Calculated properties

aqueous [ZrF(OH)3(H2O)2] (distorted octahedral, singlet) was studied in ωB97M-V/SMD//B3LYP-D4 with no outer waters, where its Wiberg bond order from Zr to F equals 0.66, its lowest Wiberg bond order from Zr to hydroxide equals 0.80, its highest Wiberg bond order from Zr to hydroxide equals 0.84, its lowest Wiberg bond order from Zr to water equals 0.26 and its highest Wiberg bond order from Zr to water equals 0.29.

Ge(111), with one H on each top Ge atom, after replacing 0.8 H per nm² by I (1.25 nm² cell) was studied in r2SCAN+rVV10 (remark: from a provisional projection), where its mean ICOHP of the intact back bonds to Ge before the modification (surface Ge bonded to 1 I of the added atoms) equals -5.29 eV and its mean ICOHP of the intact back bonds to Ge after the modification (surface Ge bonded to 1 I of the added atoms) equals -5.26 eV.

Within RPBE//r2SCAN+rVV10, the removal of one surface atom as H2O(g) on reconstructed hydroxylated (0001) surface of hexagonal La2O3, carrying OH groups, following adsorption of 6.7 HF per nm² (1.20 nm² surface cell) (remark: not checked against measurements; a rebuilt layer, which a real surface needn't reach; an upper bound) is found to have a removal energy (at the easiest site found, with any ligands taken from the surface) of 0.70 eV.

Within PBEsol, a single Mo adatom on Cu(111) with Ru in a quarter of its top layer (remark: not checked against measurements; a lower route may have been missed; the adatom is metastable, as it's lower once it enters or rearranges the surface; it may sink or react before it hops; the added element's arrangement is assumed) is found to have a hopping diffusion barrier in the easiest direction of 0.850 eV and a barrier for exchange with a surface atom of 1.110 eV.

Within r2SCAN ΔSCF, a Ga atom (with a share of the trapped electrons; neighbours O at 1.84, 1.96 and 1.99 Å; nearest metal Ga at 2.46 Å; 3.64 Å from the defect) at interstitial H (charge -1; as a hydroxyl; nearest metals Zn at 2.6 Å, In at 2.6 Å, In at 2.7 Å, Ga at 3.0 Å and In at 3.4 Å) in melt-quenched amorphous InGaZnO4 (quench rate 270 K/ps) (remark: not checked against measurements; a learned potential made the glass; metals trap two of the electrons, and in HSE06 such forms are almost never as stable as charge +1; without the cell's charged background, about 0.2 eV higher per unit of positive charge) is found to have a core-level Ga 2p binding-energy shift (relative to its element's mean in the defect-free film) of 0.07 eV.

H loss from Ti(CH3)2* to give Ti(CH2)(CH3)* and H* on the Si-terminated (210) facet of TiSi (axis convention b < c < a) was studied in harmonic transition-state theory on RPBE//rev-vdW-DF2, where its log10 of the forward rate constant in s⁻¹ (200 °C) equals 2.5, its log10 of the forward rate constant in s⁻¹ (300 °C) equals 4.3, its log10 of the forward rate constant in s⁻¹ (400 °C) equals 5.7 and its log10 of the backward rate constant in s⁻¹ (300 °C, per site at unit coverages) equals 9.7.

the elementary step CH3C(O)2CHC(CH)O* + * → CH3C(O)2CHC(C)O* + H* on Mo(110) was studied in RPBE//rev-vdW-DF2 (remark: not checked against measurements), where its reaction energy (each species adsorbed separately) equals -0.28 eV.

Within r2SCAN with HSE06 band edges + a polaron self-interaction correction, Ca at the Si position (CaSi) in Si2ON2 (disilicon dinitride oxide) in Cmc21, no. 36 (remark: such peaks were too low in GaN) is found to have an emission peak if radiative (electron capture at charge -1) of 2.53 eV.

A Zn atom (bonded to 4 O; 3.51 Å from the defect) at an O vacancy holding one H (charge -1; as H on metal; the missing O was bonded to 2 Ga and 1 Zn; nearest metals Zn at 1.6 Å, Ga at 1.8 Å, Zn at 3.0 Å, Ga at 3.2 Å and Zn at 3.3 Å) in gallium zinc oxide (amorphous, 1 Ga per 2 Zn) was studied in r2SCAN (remark: such values missed their lab check; a learned potential made the glass; metals trap two of the electrons, and in HSE06 such forms are almost never as stable as charge +1; the sign means little, as η is near 1), where its quadrupole coupling C_Q of ⁶⁷Zn equals 22.4 MHz and its field-gradient asymmetry η equals 1.

Within r2SCAN+rVV10 on rev-vdW-DF2 geometries, an ordered monolayer of the amine C10H6F17N (R-NH2 → RNH2*, R = 1H,1H,2H,2H-perfluorodecyl) on bare monoclinic HfO2(-111) (3.44 molecules per nm², 3 per cell) (remark: not checked against measurements) is found to have a reaction energy per molecule (from the uncoated surface and the gas, negative if favourable) of -2.12 eV.

Within harmonic transition-state theory on RPBE//rev-vdW-DF2, the reaction SiH3F* → SiH3* + F* on Ir(211) (remark: the path may rise further; it probably has a faster way to split; only an estimate, as no saddle converged; a reactant or product has no intact minimum; further bonds break past the saddle; the reactant is unbound in this method, so this means little) is found to have a log10 of the forward rate constant in s⁻¹ (200 °C) of 8.5, a log10 of the forward rate constant in s⁻¹ (300 °C) of 9.0 and a log10 of the forward rate constant in s⁻¹ (400 °C) of 9.4.

Within B2GP-PLYP-D3(BJ)//ωB97X-D3(BJ), gaseous AlHBr (name: bromohydridoaluminium) is found to have an adiabatic ionization energy of 7.28 eV.

Within one-shot HSE06 on r2SCAN+rVV10 orbitals and geometries, an isolated slab with 4 metal-atom layers built from bulk ferroelectric Pca21 ZrO2 in the (101) orientation (polar axis: c, adsorbates: none) (remark: this method missed its lab check; the k-mesh can miss a band edge) is found to have an ionisation energy (from the bulk band edge, polarization's positive face) of 6.59 eV and an ionisation energy (from the bulk band edge, polarization's negative face) of 7.57 eV.

Within r2SCAN+rVV10, the reaction Al(NH3)2* + 3 F* → AlF3(NH3)2(g) at the added Al atom (originally bonded to 5 F) on α-AlF3(01-12) carrying one AlF3 adspecies (1.92 nm² surface cell) (remark: not checked against measurements; a state may be metastable) is found to have a desorption energy of the etch product of 3.67 eV.

Within r2SCAN+rVV10, the band of the O-H stretch of hydrogen-bonded OH bonded to two Al and Hf (2 modes per cell) at the reacting site after the step O-H* + HfCl4 → O-HfCl3* + HCl on hydroxylated α-Al2O3(0001) surface with 15.3 bridging OH groups per nm² (cell area 1.4 nm²) (remark: such values missed their lab check in r2SCAN+rVV10; the product may have lower forms) is found to have a harmonic wavenumber of the band's lowest mode of 3372 cm-1 and a harmonic wavenumber of the band's highest mode of 3401 cm-1.

A surface Co atom (bonded to H and 9 Co, and to S of the adsorbate; 0.1 Å above the adsorbate-free surface's top heavy atom) beside the adsorbed product of the step EtSH → SEt* + H* (EtSH dissociates at a bond to H) on clean Co(0001) surface (θ = 1.19 nm⁻²) was studied in r2SCAN ΔSCF on r2SCAN+rVV10 geometries (remark: its lab check passed, but had no case like this; the product may have lower forms; about the mean of a spin-split line), where its core-level Co 2p3/2 binding-energy shift (relative to the substrate's own line) equals -0.11 eV, its initial-state part of the Co 2p3/2 shift (relative to the substrate's own line) equals -0.17 eV and its final-state (screening) part of the Co 2p3/2 shift (relative to the substrate's own line) equals 0.06 eV.

Within HSE06, H in an interstitial position (H_i) in zircon (ZrSiO4) (remark: a lower state may be missing) is found to have a highest stable charge of 1 e and a lowest stable charge of -1 e.

Ni diffusion via vacancies in TiC (titanium carbide) in Fm-3m, no. 225 (occupying the C lattice site, associated with a missing C atom) was studied in PBEsol on r2SCAN geometries (remark: not checked against measurements), where its solute-vacancy binding energy (positive if they attract) equals 0.15 eV.

tin-doped SiGe (F-43m) with a dopant concentration of 3.7×10²⁰ atoms/cm³ (1.56% of the silicon replaced) (non-SOC calculation, ordered alloy host at its undoped r2SCAN lattice constants, periodic neutral impurity array) was studied in r2SCAN (remark: not checked against measurements), where its dopant scattering potential for electrons (rms matrix element times cell volume, between states 0.57 Å⁻¹ apart and 0.04 eV from the band edge) equals 22 eV Å³.

Within PBEsol, polar orthorhombic (Pca21) ZrO2 with Nd on 6.25% of the cation sites and compensating vacancies on 1.56% of the O sites ((111) film at 0% biaxial strain, one quasi-random Zr30Nd2O63 cell, single domain, axis 1 the long one and 3 along the polarization as counted from fluorite) (remark: not checked against measurements) is found to have an elastic constant C44 of 76 GPa, an elastic constant C55 of 71 GPa and an elastic constant C66 of 103 GPa.

the gas-phase dissociation AlH3(NH3) → AlH2(NH3) + H was studied in PBE0-D3(BJ)//ωB97X-D3(BJ) (remark: not checked against measurements), where its bond dissociation energy at 0 K equals 3.53 eV.

The vacancy–Si complex (VC–SiC) in 4H-silicon carbide (4H polytype, charge +2, on the C site with 4 Si at 1.89 Å, atom: Si with 3 C at 1.81 Å, 2.2 Å from the defect) was studied in r2SCAN ΔSCF (remark: such values missed their lab check; the frozen core may make Si's shifts 10 to 20% too large), where its core-level Si 2p binding-energy shift (relative to the same site in the perfect crystal) equals 1.29 eV, its core-level Si 2p binding-energy shift (relative to the mean over Si's sites in the perfect crystal) equals 1.27 eV, its initial-state part of the Si 2p shift (relative to the same site in the perfect crystal) equals 1.61 eV and its final-state (screening) part of the Si 2p shift (relative to the same site in the perfect crystal) equals -0.32 eV.

Within scalar-relativistic PBE0, an isolated pair of neutral Xe and Pb atoms (lowest electronic state found, relative to the separate atoms) (remark: not checked against measurements; lacks spin-orbit coupling, which matters here) is found to have an interaction energy (1.2 Å apart) of 169.6 eV, an interaction energy (1.3 Å apart) of 115.2 eV, an interaction energy (1.4 Å apart) of 79.65 eV, an interaction energy (1.5 Å apart) of 55.79 eV, an interaction energy (1.6 Å apart) of 39.41 eV and an interaction energy (1.8 Å apart) of 19.88 eV.

B_Nb in NbSi2(10-12) (Si-terminated, site depth 1.2 Å) (optimized geometry has B off its nominal site) was studied in rev-vdW-DF2 (remark: this method missed its lab check on pure metals; metastable, as the impurity lies lower away from the site; reference state: metastable, as the impurity lies lower away from the site), where its segregation energy (from the like site 4.1 Å deep, negative if this site is favored) equals -1.53 eV.

A surface Rh atom (bonded to 2 H and 9 Rh; 0.1 Å above the adsorbate-free surface's top heavy atom) beside the adsorbed product of the step SiH3* → SiH2* + H* (earlier: SiH4 dissociates at its bond to H) on bare Rh(111) (coverage 1.01 per nm²) was studied in r2SCAN ΔSCF on r2SCAN+rVV10 geometries (remark: its lab check passed, but had no case like this; two H had left the Si atom beforehand, which the equation doesn't show; the product may have lower forms), where its core-level Rh 3d5/2 binding energy (from the Fermi level, calibrated to one measured line) equals 306.87 eV, its core-level Rh 3d5/2 binding-energy shift (relative to the substrate's own line) equals -0.35 eV, its initial-state part of the Rh 3d5/2 shift (relative to the substrate's own line) equals -0.43 eV and its final-state (screening) part of the Rh 3d5/2 shift (relative to the substrate's own line) equals 0.08 eV.

A Cl atom (bonded to Al and 2 Ni of the surface) of reacted SiCl4 (split into Cl3Si (on Al and Ni) and Cl (on Al and Ni)) on bare NiAl(110) (coverage 1.08 per nm²) was studied in r2SCAN ΔSCF on r2SCAN+rVV10 geometries (remark: not checked against measurements; other products may be lower), where its core-level Cl 2p3/2 binding-energy shift (relative to Cl bonded to Si in gaseous SiCl4, after adding the adsorbate-free surface's work function) equals -3.01 eV, its initial-state part of the Cl 2p3/2 shift (relative to Cl bonded to Si in gaseous SiCl4, after adding the adsorbate-free surface's work function) equals 0.29 eV and its final-state (screening) part of the Cl 2p3/2 shift (relative to Cl bonded to Si in gaseous SiCl4, after adding the adsorbate-free surface's work function) equals -3.30 eV.

Within LDA, CaTiO3 (perovskite, 8 f.u. cell, 1 Sc in place of Ti, 1 F in place of O) (lowest-energy configuration found, zero stress, space group P1, pseudocubic axes a ≤ b ≤ c, single-domain response at 0 K and constant strain) (remark: the same calculation in r2SCAN+rVV10 missed its lab check; functionals disagree on how polar it is; the cell is polar, so this may be a frozen ferroelectric's response; r2SCAN+rVV10 overestimates undoped CaTiO3's permittivity) is found to have a lowest principal static permittivity of 105, a middle principal static permittivity of 171 and a highest principal static permittivity of 242.

Within r2SCAN, chromium on the gallium sublattice at a threading mixed dislocation with b = 1/3⟨11-23⟩ in GaN (gallium nitride) in P63mc, no. 186 (1/3⟨11-23⟩ dislocation on (1-100), line parallel to [0001], energetically preferred core among those found, defect–defect distance along the line 10.4 Å) is found to have a distance from Cr to its nearest atom (in the bulk, charge +1) of 1.88 Å, a Löwdin charge of Cr (in the bulk, charge +1) of 1.35 e and a Hirshfeld moment of Cr (in the bulk, charge +1) of 1.85 μB.

Within B2GP-PLYP-D3(BJ)//ωB97X-D3(BJ), the gas-phase ion-pair formation e⁻ + CF3COF → CF3⁺ + FCO⁻ (much stretched) + e⁻ (parent molecule: trifluoroacetyl fluoride) (remark: not checked against measurements) is found to have a thermochemical threshold energy at 0 K of 10.48 eV.

Within ωB97M(2)//PBE0-D3(BJ), the gas-phase reaction SiH3(NSi2H6) → SiH(NSi2H6) + H2 (NSi2H6: disilylamido) (remark: the same calculation in ωB97M-V missed its lab check) is found to have an activation enthalpy at 298 K (one step) of 264.4 kJ/mol.

Within r2SCAN ΔSCF, F on O's site next to a vacancy of Zn in wurtzite ZnO in P63mc (charge -1, atom: O with 3 Zn at 1.88 to 1.89 Å, 2.1 Å from the defect) (remark: such values missed their lab check) is found to have a core-level O 1s binding-energy shift (relative to the perfect crystal) of -1.49 eV, an initial-state part of the O 1s shift (relative to the perfect crystal) of -1.55 eV and a final-state (screening) part of the O 1s shift (relative to the perfect crystal) of 0.06 eV.

Within RPBE-D3//r2SCAN+rVV10, acetic acid adsorbed on a free monolayer of MoS2, with one top S in 16 missing (adsorbed without dissociation, 0.72/nm²) (remark: not checked against measurements) is found to have an adsorption energy (negative if bound) of -0.36 eV.